First-principles data

According to r²SCAN, vacancy-assisted Cu migration in ruthenium monosilicide [Pm-3m] (replacing silicon, with a silicon-site vacancy as its partner) (remark: not checked against measurements; may not be converged with the cell's size) has an impurity–vacancy binding energy (positive if attractive) of -0.32 eV.
According to optB88-vdW//rev-vdW-DF2, the decomposition of CH<sub>2</sub>CHCC* into CHCHCC* and H* over Si/Ti-terminated TiSi<sub>2</sub>(131) in the C54 phase (lattice constants ordered a < b < c) (remark: not checked against measurements) has a reaction energy for separately adsorbed reactants and products of 0.23 eV.
According to rev-vdW-DF2, AlBrI<sub>3</sub> at Al-terminated ZrAl<sub>3</sub>(110) (D0₂₃ phase) (remark: some starts fell apart, so it may be short-lived) has a q<sub>ads</sub> (Bader) of -0.77 e, an adsorption-induced work function shift Δφ for a surface area of 1.47 nm² per adsorbate of 0.47 eV and a wavenumber of the stiffest harmonic adsorbate mode of 416 cm-1.
According to r²SCAN, an H atom (neighbours Zn at 1.74 Å (which has 3 O), In at 2.04 Å (4 O); nearest O at 2.87 and 2.98 Å; H at 2.18 Å) at an O vacancy holding two H (charge +2; as one H on metal and a hydroxyl; the missing O was bonded to 1 In and 2 Zn; nearest metals Zn at 1.7 Å, In at 2.1 Å, Zn at 2.5 Å, In at 3.4 Å and In at 3.5 Å) in amorphous In-Zn oxide (In:Zn = 2:1) (remark: such values missed their lab check, which had only other elements; a learned potential made the glass) has a NQCC C_Q for ²H of 0.056 MHz and a quadrupolar asymmetry parameter η<sub>Q</sub> of 0.06.
According to r2SCAN+rVV10, a free-standing La<sub>2</sub>O<sub>3</sub> (11-20) thin film of 9 cation layers (hexagonal, P-3m1) (Miller indices referred to a 3.9 × 3.9 × 6.1 Å cell, clean surface) (remark: this method missed its lab check) has a relative change in interlayer spacing from the bulk value for cation layers 1 and 2 (layer 1 at the surface, mean of the two faces) of -5.3 %, a relative change in interlayer spacing from the bulk value for cation layers 2 and 3 (layer 1 at the surface, mean of the two faces) of 2.5 %, a relative change in interlayer spacing from the bulk value for cation layers 3 and 4 (layer 1 at the surface, mean of the two faces) of -0.3 % and a relative change in interlayer spacing from the bulk value for cation layers 4 and 5 (layer 1 at the surface, mean of the two faces) of 0.2 %.
At the r²SCAN level, an In atom (bonded to 5 O and 1 H; to 5 O without the defect; 2.07 Å from the defect) at interstitial H (charge -1; as H on metal; nearest metals Ga at 1.6 Å, In at 2.1 Å, Ga at 2.8 Å, Ga at 2.8 Å and Ga at 2.8 Å) in indium gallium oxide (amorphous, 1 In per 2 Ga) (remark: such values missed their lab check, which had only other elements; a learned potential made the glass; usually not the lowest form at this charge) shows an indium-115 quadrupolar coupling C_Q of 127 MHz and a quadrupolar asymmetry parameter η<sub>Q</sub> of 0.53.
At the r²SCAN level, an O atom (bonded to 2 In and 2 Zn; 3.50 Å from the defect) at an O vacancy (charge 0; the missing O was bonded to 3 In and 2 Zn; nearest metals Zn at 1.6 Å, In at 1.9 Å, In at 2.4 Å, Zn at 2.4 Å and In at 2.7 Å) in indium zinc oxide (amorphous, 1 In per 2 Zn) (remark: not checked against measurements; a learned potential made the glass; includes a lasting rearrangement of the glass; with the core hole its sign may differ) shows an O 1s BE shift (initial state only) vs. mean O BE of the defect-free film of -0.05 eV and a change in the atom's initial-state O 1s binding energy on introducing the defect of -0.01 eV.
At the r2SCAN+rVV10 level, the removal of one surface atom as Ga(g) on GaAs(110) + 13.3 O/nm² (adsorbed on the bare surface) (1.35 nm² supercell) (remark: not checked against measurements; a rebuilt layer, which a real surface needn't reach; an upper bound) shows a lowest removal energy found among the sites, with any ligands supplied by the surface of 6.06 eV.
According to rev-vdW-DF2, the reaction CH3CH2OH* → CH3CH2O* + H* on Ru(0001) precovered with 2.9 PF3 per nm² (1.02 nm² cell) (remark: this method missed its lab check on clean surfaces' barriers) has an activation barrier relative to the adsorbed reactant of 0.81 eV, an activation energy of the reverse reaction from the separately adsorbed products of 1.42 eV and a difference in gas-referenced transition-state energy between the covered and clean surfaces (covered − clean) of -0.08 eV.
According to HSE, a near-interface V_Ga at HfO<sub>2</sub>/GaN(0001) (1.6 Å deep in GaN from interface 2, the N-polar (000-1) face of GaN in contact with HfO<sub>2</sub>, 4-fold N coordinated) (remark: one site in one model; a metastable level; includes a wider rearrangement of the stack; not converged with the cell's size; this method missed its lab check; includes rebonding) has an E<sub>T</sub>,vert(+3→+2) − E<sub>V</sub>(GaN) of 2.28 eV, an E<sub>relax</sub> after vertical transition (+3 → +2) of 1.38 eV, an E<sub>T</sub>,vert(+2→+3) − E<sub>V</sub>(GaN) of 0.15 eV, an E<sub>relax</sub> after vertical transition (+2 → +3) of 0.75 eV and a configuration coordinate displacement ΔQ for the +3/+2 transition of 4.8 amu^½ Å.
At the HSE06 on r2SCAN geometries level, In on Ge's site at the Lomer edge dislocation in Ge [Fd-3m] (Burgers vector 1/2⟨110⟩, line along ⟨110⟩, glide plane (001), core structure: 5/7 ring, one defect per 16.1 Å of line) (remark: the same calculation in r2SCAN missed its lab check in Si; an electronic state is unsure; the crystal between the cell's cores is strongly sheared) shows a segregation energy to the dislocation for charge state -1, sign chosen so that positive means attraction of 1.20 eV.
At the r²SCAN level, a Si dangling bond (backed by two Si and one Ge, a centre of the Pb family) near the interface of SiO<sub>2</sub> on pseudomorphic Si<sub>0.75</sub>Ge<sub>0.25</sub>(001) with the in-plane lattice constant of Si (0.9 Å into the Si0.75Ge0.25 from interface 1, total charge 0, reaction: Si-H + H2S → Si-SH + H2) (remark: one path at one site in one model; the reactants have a lower arrangement; not checked against measurements) shows an IS energy vs. isolated neutral passivated site + H<sub>2</sub>S(g) of 0.77 eV.
According to PBEsol on HSE06 geometries, F on O's site next to In on Hf's site in monoclinic HfO2 [P21/c] (charge -1, spin 1/2, on the O site with 3 Hf at a mean 2.08 Å, about C1 symmetry) (remark: this charge is never the stable one) has a total spin-up minus spin-down population of the F atoms of 0.05 electrons, a total spin-up minus spin-down population of the Hf atoms of 0.20 electrons, a total spin-up minus spin-down population of the In atoms of 0.34 electrons and a total spin-up minus spin-down population of the O atoms of 0.41 electrons.
At the r2SCAN ΔSCF on HSE06 geometries level, a Si atom (bonded to 1 O at 1.66 Å and 3 Si at 2.32 to 2.35 Å; 4.3 Å from the defect's centre; 1.1 Å into the Si from the interface) at interstitial H (charge -1; 2.6 Å into the Si from the interface) in a stack of SiO<sub>2</sub>/Si(110) (remark: atoms' shifts narrowly missed their lab check; one small model of the interface; the frozen core made Si's shifts 12% too large in test molecules) shows a XPS binding-energy shift of Si 2p from the same atom's defect-free value of -0.45 eV.
According to r²SCAN, Cu on Si's site in Si2N2O [Cmc21] (net spin 2 μB at charge -1 and 1 μB at charge -2) (remark: such values missed their lab check) has a full width at half maximum of the emission band at 0 K for electron capture at charge -1 of 0.54 eV and an emission FWHM at 0 K for hole capture in charge state -2 of 0.52 eV.
According to r²SCAN, Zn at the coincidence-site interface joining Cu(001) to TiN(001) (0.83 nm² of interface per solute atom, surface cell ratio 13:9, relative rotation 33.7°, residual TiN strain 1.5% / 1.5%) (remark: this method missed its lab check; an idealized interface, with no sites tried inside the TiN) has a free-surface minus interface segregation energy per solute atom (Rice-Wang, negative = embrittling), with the solute on the TiN fracture surface of 1.65 eV and a ΔW<sub>sep</sub> (solute on the TiN fracture surface) of 0.32 J/m^2.
At the RPBE//r2SCAN+rVV10 level, the removal of one surface atom as AlCl3(g) on Cl-substituted α-Al<sub>2</sub>O<sub>3</sub>(1-102) (initially bare, 1.6 O replaced per nm², 2 Cl per replaced O) (1.22 nm² supercell) (remark: not checked against measurements; a rebuilt layer, which a real surface needn't reach; an upper bound) shows a lowest removal energy found among the sites, with any ligands supplied by the surface of 2.52 eV.
At the B3LYP-D4/C-PCM level, the third transition state in the aqueous cleavage of the Si-O bond of SiF3-OSiH3 (a cluster model of SiO2) by H2F3⁻ (3 further explicit waters, etchant at 1 mol/L, associative path; at this point: Si-O breaks) shows a Si(central)–O(leaving) bond length of 3.066 Å and an imag. freq. (abs. value) of 53 cm-1.
According to r2SCAN ΔSCF on r2SCAN+rVV10 geometries, a Zr atom (in C7H11NZr; bonded to N and 5 C, and to 3 O of the surface) of the adsorbed product of the step O-H* + O-Zr(C5H5)(NMe2)2* → (O)2Zr(C5H5)(NMe2)* + HNMe2 (earlier: ZrCp(NMe2)3 binds at O-H and loses NMe2 as HNMe2) on OH-terminated m-ZrO<sub>2</sub>(-111) (4.5 bridging OH nm⁻²) (adsorbate coverage of 0.75 per nm²) (remark: its lab check passed, but had no case like this; its calibration, in a metal, may not carry over; the product may have lower forms; less sure for a transition metal in a compound) has a Zr 3d5/2 binding energy (referenced to the vacuum level of the adsorbate-free surface, calibrated to one measured line) of 185.58 eV.
According to PBEsol on r2SCAN geometries, Pd migration by the vacancy mechanism in IrO2 [P42/mnm] (on Ir's site, paired with a vacancy of Ir) (remark: not checked against measurements; a structure wasn't relaxed in its final electronic state) has an impurity–vacancy binding energy (positive if attractive) of 0.07 eV.
According to optB88-vdW//rev-vdW-DF2, the reaction Al(CH3)* → Al* + CH3* on Al-terminated γ-TiAl(110) precovered with 11.0 C per nm² (supercell area of 1.37 nm²) (remark: the same calculation in rev-vdW-DF2 missed its lab check on clean surfaces' barriers; the surface itself rearranges; the layer rearranges into a lower form than its reference; the layer has a lower arrangement that the search missed; the saddle has no imaginary mode on a rigid slab; counts from the reactant's rearranged layer; may include a further rebuilding of the surface) has an activation barrier relative to the adsorbed reactant of 1.09 eV.
According to r²SCAN, a free-standing 2.94 nm thick (110) film of molybdenum disilicide [I4/mmm] (slab of 13 atomic layers, ordered O adlayer (5.6 atoms/nm²) on the top surface) (remark: this method missed its lab check on elements' work functions) has an average work function of the top and bottom surfaces of 4.34 eV.
At the RPBE//r2SCAN+rVV10 level, the etch step CF4(g) → CF3 (near the surface, with no covalent bond to it) + F (on 1 Ga) (CF4 breaking its C-F bond) on bare GaP(110) (1.25 nm² cell) (remark: not checked against measurements; its electronic state is in doubt) shows an energy change from the separated reactants to the product of 2.15 eV.
According to HSE, Mo on Al's site in wurtzite AlN [P63mc] (charge 0, spin 1/2, about Cs symmetry, nucleus: Al with 4 N at 1.88 to 1.89 Å, 3.13 Å from the atom with the most spin, mean of 2 alike) (remark: the ground state is unsure; the isotropic part lacks core polarization) has an isotropic ²⁷Al HFCC of 16.6 MHz and an axial part b of the aluminum-27 hyperfine interaction (A∥ = A<sub>iso</sub> + 2b) of 1.57 MHz.
According to PBEsol on r2SCAN geometries, a substitutional Be impurity at the Ti site (Be<sub>Ti</sub>) in N<sub>2</sub>TaTi [I4<sub>1</sub>/amd] (ordered phase of the alloy) (remark: not checked against measurements) has a dissolution energy of Be with elemental bulk Be and Ti as reference states of 2.43 eV.
According to r2SCAN+rVV10, a loss peak (mostly the O-H stretch of hydrogen-bonded OH bonded to Ga and In) in the infrared difference spectrum (after less before, reacting groups only, field normal to the surface, 20 cm-1 line width) of the step O-H* + AlMe3 → O-AlMe2* + CH4 on amorphous InGaZnO<sub>4</sub> with a surface OH density of 6.9 nm⁻² (1.2 nm² surface cell) (remark: such values missed their lab check in r2SCAN+rVV10; one small patch, and a learned potential made the glass; the product may have lower forms) has a ν̃_harm of 3369 cm-1.
According to HSE06 on r2SCAN geometries, an O atom (bonded to 1 Ga and 3 Zn at 1.89 to 2.33 Å) in gallium zinc oxide (amorphous, 2 Ga per 1 Zn) (sample 7, generated by quenching, no defect introduced) (remark: such values missed their lab check; a learned potential made the glass) has an electric quadrupole coupling constant C_Q of the O-17 nucleus of 3.79 MHz.
At the r2SCAN+rVV10 with HSE06 band edges level, Ag on Ga's site in GaAlSb2 [P-4m2] (an ordered alloy, in the growth that favours it most, with chemical potentials relative to the elements of 0 eV for Ag and -0.41 eV for Ga) (remark: not checked against measurements) shows an energy of formation for net charge 0 with the electron chemical potential at the VBM of 1.88 eV, an energy of formation for net charge -1 with the electron chemical potential at the VBM of 2.01 eV, an energy of formation for net charge -2 with the electron chemical potential at the VBM of 2.45 eV and a midgap formation energy of 1.36 eV.
At the r²SCAN level, an In atom (bonded to 5 O; 2.75 Å from the defect) at an O vacancy holding one H (charge +1; as H on metal; the missing O was bonded to 3 In and 1 Zn; nearest metals In at 2.2 Å, In at 2.3 Å, Zn at 2.7 Å, In at 2.7 Å and Zn at 3.6 Å) in amorphous In-Ga-Zn oxide (In:Ga:Zn = 10:1:1) (remark: not checked against measurements; a learned potential made the glass; without the cell's charged background, about 0.2 eV higher per unit of positive charge; with the core hole its sign may differ) shows an In 1s BE shift (initial state only) vs. mean In BE of the defect-free film of 0.35 eV and a change in the atom's initial-state In 1s binding energy on introducing the defect of 0.17 eV.
According to B2GP-PLYP-D3(BJ)//ωB97X-D3(BJ), the gas-phase ion-pair formation e⁻ + W(C2Me2)(CO)5 → W(CO)5⁻ + MeC≡CMe⁺ + e⁻ (C2Me2: 2-butyne) (remark: not checked against measurements) has a thermochemical reaction threshold ΔE(0 K) of 8.64 eV.
According to r2SCAN+rVV10, the reaction Al* + 3 F* + 2 Htfac(g) → Al vacancy + AlF(tfac)2(g) + 2 HF(g) (tfac = trifluoroacetylacetonate) at a top Al atom (originally bonded to 6 F) on α-AlF3(01-12) at its sixfold site (1.92 nm² cell) (remark: this method missed its lab check on which materials etch) has an overall reaction energy, normalized per atom removed of 4.69 eV.
According to rev-vdW-DF2, the reaction NiCp(NO)* → Ni(Cp)* + NO* on Ni/Si-terminated NiSi(111) precovered with 5.2 Cl per nm² (supercell area of 1.16 nm²) (remark: this method missed its lab check on clean surfaces' barriers; the layer rearranges into a higher form than its reference, and a lower one may exist; the search may have missed a lower arrangement of the layer) has an activation barrier relative to the adsorbed reactant of 0.62 eV, an E<sub>a</sub>,app (from the gas-phase reactant) of -1.17 eV and a difference in gas-referenced transition-state energy between the covered and clean surfaces (covered − clean) of 1.32 eV.